Simulation summary

r2SCAN meta-GGA run on AgO8RuS2 (C2/m), (112) surface plane finished: surface energy = 0.5 J/m^2
r2SCAN meta-GGA run on Al5Mn4Si3 (Cm) finished: magnetic moment per atom = 0.0 μB per atom